Crystal & Symmetry & Theory & Remark & CBM effective mass [mₑ] \\
\hline
BaScTe$_3$ & C2/m & optB88-vdW & doubtful: it relaxed to a cell whose proportions differ from the given one's by over 8% & 0.48 \\
Ca$_2$AsCl & P4/mmm & MS0 & - & 0.28 \\
Be$_2$SeTe & I$\bar{4}$2d & PBEsol+D3(BJ) & doubtful & 0.30 \\
Na$_6$OTe$_2$ & Fm$\bar{3}$m & DFT-HSE06 & - & 0.20 \\
Li$_3$Hg$_2$In$_3$Te$_8$ & P$\bar{4}$ & DFT-r2SCAN & - & 0.15 \\
Ge$_5$S$_4$Te & R$\bar{3}$m & HISS & doubtful & 0.15 \\
MgSiO3 & R32 & DFT-PBEsol & - & 0.38 \\
La$_2$NSeF & C2/m & DFT-r2SCAN & - & 1.04 \\
SrLa$_2$HfO$_6$ & R3 & DFT-r2SCAN & - & 0.63 \\
Na2LuScSeS3 & Pm & DFT-r2SCAN & doubtful & 0.67 \\
Zn2SO & Pm & N12 & - & 0.20 \\
SrCa2F6 & P-31m & DFT (LDA) & - & 0.57 \\
InAl$_3$SbAs$_3$ & P3m1 & TASK & - & 0.15 \\
Cs$_2$MgI$_3$Cl & Immm & DFT-r2SCAN & - & 0.44 \\
CaTa$_2$O$_6$ & P4/mmm & SOGGA & doubtful & 0.40 \\
BaAuO$_4$ & P$\bar{1}$ & DFT-r2SCAN & doubtful & 1.74 \\
LiLa$_2$AuO$_2$Te$_2$ & P$\bar{4}$m2 & DFT-PBEsol & doubtful: two programs disagree under PBEsol & 0.26 \\
Pb$_2$Zn$_3$CdO$_6$ & C2 & DFT-r2SCAN & - & 0.87 \\
Ca$_2$VO$_3$ & Immm & HLE16 & doubtful & 3.30 \\
Cs$_4$Li$_4$Te$_3$Se & I4mm & r2SCAN+D3(BJ) & doubtful & 0.73 \\
Ba$_2$Nb$_2$O$_7$ & C2/m & DFT-r2SCAN & - & 0.58 \\
Sr$_2$AuP & R3m & rMS-RPBEl & - & 0.44 \\
CaLaZnTaO6 & Cm & DFT-r2SCAN & doubtful & 2.47 \\
Na$_2$GeClBr$_3$ & Immm & AM05 & - & 0.16 \\